Simulation summary

r2SCAN+rVV10//rev-vdW-DF2 gives the reaction 16/3 RuAl(s) + [RuCl2(CO)3]2(g) → 2 Al2O3(s) + 22/3 Ru(s) + 6 C(s) + 2/3 [AlCl3]2(g) (remark: this method missed its lab check, putting depositions too far uphill) an E_elec(products) − E_elec(reactants) of -20.96 eV, a Gibbs free energy of reaction at 200 °C and 1 bar partial pressure of each gas of -19.28 eV, a Gibbs free energy of reaction at 300 °C and 1 bar partial pressure of each gas of -18.93 eV and a Gibbs free energy of reaction at 400 °C and 1 bar partial pressure of each gas of -18.57 eV.

rev-vdW-DF2//r2SCAN+rVV10 predicts that the etch step (*Si)SiCl3 + HCl(g) → *SiH + SiCl4(g) (HCl breaking the last Si-Si back bond; once the site has reacted with 2 HCl) on Si(111) with one H bonded to every outermost Si atom (surface area of 1.15 nm² per cell) (remark: not checked against measurements; a better way to the gas may need less; other bonds change too; the product probably lies well above its usual form) has an E_des(product) of 0.34 eV.

DFT (r2SCAN) gives Si-doped β-Ga2O3 (C2/m, 4.17% of Ga sites substituted, 1.6×10²¹ cm⁻³) (periodic neutral impurity centers of C1h symmetry, 4 O in the first coordination shell, pristine r2SCAN lattice vectors, non-SOC calculation) (remark: not checked against measurements) an rms electron–impurity matrix element times supercell volume at momentum transfer 0.67 Å⁻¹, 1.21 eV from the band edge of 34 eV Å³.

ωB97M-V/C-PCM//B3LYP-D4 predicts that the aqueous cleavage of the Si-C bond of Si(OSiH3)(OH)2-CH3 (a cluster model of a low-k organosilicate) by water (3 further explicit waters, in pure water, associative path) (remark: this method missed its lab check; the change with temperature is unreliable; a lower path may exist) has a decadic logarithm of the Eyring–Polanyi rate per bond in s⁻¹ at 80 °C in neat water of -19.0 and a decadic logarithm of the Eyring–Polanyi rate per bond in s⁻¹ at 160 °C in neat water of -14.8.

DD-PBE0 on HSE06 geometries predicts that the Ge-vacancy pair (Ge_Si–V_O) in alpha-quartz silicon(IV) oxide (charge +1, spin 1/2, about C1 symmetry, nucleus: Si with 4 O at 1.58 to 1.81 Å, part of the defect, 4.37 Å from the atom with the most spin) (remark: this charge is never the stable one; the isotropic part lacks core polarization) has an isotropic ²⁹Si hyperfine parameter A_iso of 0.19 MHz and a b(²⁹Si) (A∥ = a + 2b) of -0.26 MHz.

DFT (r2SCAN) gives interstitial O in the Si4O5N2/Si(001) interface region (0.8 Å into the Si from interface 2, bonded to 2 Si at charge 0) (remark: one site in one model; shallow levels aren't counted) a Fermi-level-independent charge state within the band gap of Si of 0.00 e.

r2SCAN+rVV10 predicts that the reaction O-H* + Ru(C6H6)(chd) → O-Ru(C6H6)(chd·H)* (Ru(C6H6)(chd) = (benzene)(1,3-cyclohexadiene)ruthenium) on Cu2O(100) with 5.6 bridging OH per nm² (a model of copper's native oxide) (1.43 nm² cell) has a dTS(H–C) of the bond formed in the reaction of 1.14 Å, a dTS(Ru–O) of the bond formed in the reaction of 2.97 Å, a dTS(O–H) of the bond cleaved in the reaction of 1.86 Å and a lower bound on the imaginary frequency of the transition state of 97 cm^-1.

ωB97M-V//ωB97X-D3(BJ) gives the gas-phase dissociative electron attachment e⁻ + MeSO3H → CH3SO3 + H⁻ (parent molecule: methanesulfonic acid) (remark: not checked against measurements) a thermodynamic energy threshold E_thr at 0 K of 3.84 eV.

HSE06 (partly with r2SCAN force constants) + T-matrix and Boltzmann transport gives Hf-site Y in monoclinic hafnium(IV) oxide (charge state -1, free-carrier scattering neglected, directionally averaged) (remark: the same calculation in r2SCAN missed its lab check on dopants that give free carriers; the defect's scattering is probably a little low; the host's anharmonic force constants fit less well than usual) a lattice thermal conductivity (LTC) with 1 × 10^17 defects/cm^3 at T = 300 K of 13.1 W/m·K, a lattice thermal conductivity at 300 K for a defect concentration of 1 × 10¹⁸ cm⁻³ of 13.0 W/m·K, a lattice heat conductivity for 1 × 10¹⁹ defects per cubic centimeter at 300 K of 13.0 W/m·K, a κL at 300 K with 1 × 10²⁰ defects/cm³ of 12.3 W/m·K and a phonon thermal conductivity at 300 K and a defect density of 1 × 10²¹ cm⁻³ of 9.04 W/m·K.

r2SCAN-D4//ωB97X-D3(BJ) gives the Zn(C2H5)2·(CH3)2NNH2 adduct preceding gas-phase protolysis to Zn(CH3N(CH3)NH)(C2H5) and C2H6 (singlet spin state) (remark: not checked against measurements) an enthalpy relative to the separated reactants at 298 K of -46.6 kJ mol⁻¹.

DFT (r2SCAN) gives a Ga atom (bonded to 5 O; 2.50 Å from the defect) at interstitial H (charge -1; as a hydroxyl; nearest metals Ga at 2.5 Å, Ga at 2.6 Å, Ga at 2.6 Å, Ga at 2.7 Å and Ga at 2.8 Å) in amorphous Ga-Zn oxide (Ga:Zn = 5:1) (remark: such values missed their lab check; a learned potential made the glass; metals trap two of the electrons, and in HSE06 such forms are almost never as stable as charge +1) a ⁷¹Ga NMR quadrupolar coupling parameter C_Q of 12.8 MHz and a ηQ of 0.19.

RPBE//rev-vdW-DF2 gives the reaction 9 Cu(dmap)2(g) + 22 Al(CH3)3(g) → Cu9Al4(s) + 18 Al(dmap)(CH3)2(g) + 30 CH3(g) (dmap: 1-dimethylamino-2-propoxide) (remark: this method missed its lab check, putting depositions too far uphill) an E_elec(products) − E_elec(reactants) of 8.76 eV, a Gibbs free energy of reaction at 200 °C and 1 bar partial pressure of each gas of -2.04 eV, a Gibbs free energy of reaction at 300 °C and 1 bar partial pressure of each gas of -3.89 eV and a Gibbs free energy of reaction at 400 °C and 1 bar partial pressure of each gas of -5.73 eV.